Simulation summary

r²SCAN ΔSCF predicts that an In atom (neighbours O at 2.14, 2.17, 2.17, 2.22 and 2.52 Å; H at 1.83 Å; nearest metal Zn at 2.99 Å; 1.83 Å from the defect) at an O vacancy holding one H (charge -1; as H on metal; the missing O was bonded to 3 In; nearest metals In at 2.0 Å, In at 2.2 Å, In at 2.3 Å, Ga at 3.2 Å and Zn at 3.6 Å) in amorphous InGaZnO4 of low density (4.75 g/cm³) (remark: not checked against measurements; a learned potential made the glass; it may ionize in a larger cell; metals trap two of the electrons, and in HSE06 such forms are almost never as stable as charge +1; without the cell's charged background, about 0.2 eV higher per unit of positive charge) has an In 3d core-level binding energy shift relative to the In average in the defect-free film of 0.07 eV.
r²SCAN-D4/SMD//B3LYP-D4 gives the aqueous cleavage of the Ge-O bond of Ge(OH)3-OSi(OH)3 (a cluster model of SiGe's oxide) by HCl (3 further explicit waters, etchant at 1 mol/L, its parts already together, associative path) (remark: this method missed its lab check) a ΔG‡(25 °C, largest rise from reactants or any earlier minimum) of 29.0 kJ/mol and a log10 of the Eyring rate constant per bond (s⁻¹) at 25 °C and 1 M preassociated etchant of 7.7.
scalar-relativistic Hartree-Fock predicts that an isolated pair of neutral In atoms (lowest electronic state found, spin-unrestricted) (remark: unlike r2SCAN's) has a N↑ − N↓ at 0.5 Å separation of 2.
r²SCAN on HSE06 geometries predicts that interstitial Mo in monoclinic HfO2 (charge +2, spin 1, about Ci symmetry, nucleus: O with 4 Hf at 2.18 to 2.44 Å and 1 Mo at 2.37 Å, 2.37 Å from the atom with the most spin, mean of 2 alike) (remark: the ground state is unsure; in a test radical the isotropic part was over 25% off the all-electron value) has an a_iso(¹⁷O) of -0.16 MHz and an anisotropic ¹⁷O hyperfine coupling constant b (A∥ = a + 2b) of 0.92 MHz.
ωB97M-V//ωB97X-D3(BJ) predicts that the gas-phase dissociation TeEtCl → TeEt + Cl (remark: not checked against measurements) has a bond dissociation energy (BDE) at 0 K of 2.66 eV.
transition-state theory on HSE06-D3(BJ)//r²SCAN+rVV10 gives the reaction N-H* + Ru(EtCp)2 → N-Ru(EtCp)* + EtCpH (Ru(EtCp)2 = bis(ethylcyclopentadienyl)ruthenium) at a full inhibitor layer of butylamine (bound by BuNH2 → C4H11N*; 1.7 per nm²) on a-Si3N4 with an areal density of 4.3 per nm² for NH2 and 4.3 per nm² for NH (at a gas pressure of 10 Pa, in a 1.16 nm² simulation cell) (remark: not checked against measurements; an unconfirmed saddle; its edge-sharing tetrahedra may be unusually reactive; one patch of a glass that a learned potential made; the slab has a lower form; with estimated vibrations) a log10 of the site-normalized net reaction rate in s⁻¹ at 150 °C, with competing channels neglected of -20.7, a log10 of the site-normalized net reaction rate in s⁻¹ at 250 °C, with competing channels neglected of -17.0 and a log10 of the site-normalized net reaction rate in s⁻¹ at 350 °C, with competing channels neglected of -14.5.
rev-vdW-DF2 gives the sublimation 1/2 Al2(dmae)2(Me)4(s) → AlC6H16NO(g) (molecular crystal, space group Pccn, 4 formula units per primitive cell, hypothetical packing copied from the In analogue) (remark: this method missed its lab check on differences between like compounds; probably too high, as the crystal has no thermal expansion or disorder) a ΔS_sub(298 K, 1 bar) of 218 J/(mol K).
B3LYP-D4/C-PCM predicts that the third intermediate in the aqueous cleavage of the Ge-O bond of GeF3-OSiH3 (a cluster model of SiGe's oxide) by HCl (3 further explicit waters, etchant at 1 mol/L, its parts already together, associative path; at this point: adduct) has a Ge–O distance to the leaving group of 1.976 Å, a Ge–Cl distance to the incoming group of 2.243 Å and an angle between the newly formed bond and the leaving-group bond of 92 degrees.
transition-state theory on r²SCAN+rVV10 predicts that the etch step *Mg + *OH + HCl(g) → *Mg-Cl + H2O(g) (HCl turning OH into H2O) on hydroxylated MgO(111), with 13.1 bridging OH per nm² (0.91 nm² supercell) (remark: not checked against measurements; a barrierless path may exist; a higher saddle may lie on the way; the saddle covers only a later part of the step; the saddle may be that of another motion) has a log10(r/s⁻¹) for barrier crossing per vacant site from the gas at 1 Torr and 25 °C of 3.3, a log10(r/s⁻¹) for barrier crossing per vacant site from the gas at 1 Torr and 250 °C of 3.4, a log10(r/s⁻¹) for barrier crossing per vacant site from the gas at 1 Torr and 600 °C of 3.5, a log₁₀ k at 25 °C (barrier crossing from the start of the path, k in s⁻¹) of -4.0, a log₁₀ k at 250 °C (barrier crossing from the start of the path, k in s⁻¹) of 3.5 and a log₁₀ k at 600 °C (barrier crossing from the start of the path, k in s⁻¹) of 7.5.
r²SCAN+rVV10 gives Pca2_1 ZrO2:(Gd,Ga) with 3.12% Gd and 3.12% Ga on the cation sublattice and 1.56% charge-compensating V_O on the O sublattice (stress-free, single Zr30GdGaO63 special quasirandom structure, collective polarization reversal through the nonpolar tetragonal intermediate) (remark: 4f levels left out) a V/N_cation at the transition state of 34.02 Å3 and a calculated bandgap (at the transition state) of 4.22 eV.
hybrid DFT (HSE06) predicts that m-phase ZrO2 (P21/c) containing magnesium at 3.12% and tantalum at 6.25% of all cations (no applied stress, one SQS realization with cell contents Zr29Ta2MgO64) (remark: not checked against measurements) has a calculated bandgap (counting any defect levels) of 5.11 eV.
r²SCAN on r²SCAN+rVV10 geometries gives intact adsorbed HfCl4 on α-cristobalite SiO2(101) with 4.9 single silanols per nm² (coverage 0.61 per nm²) an E_vac(with adsorbate) − E_vac(without adsorbate) of 0.38 eV.